DFT results

interstitial F in a heterostructure of monoclinic HfO₂(010) between TiN(001) electrodes carrying 7.5 extra O per square nanometre, interface #1, 0.6 Å from the electrode's outermost atomic layer, 9.4×10¹³/cm² | LAK (remark: one site in one model; includes a wider rearrangement of the stack; only its sign was checked against measurements) | ΔSBH for electrons (positive = increase in effective work function) 0.16 eV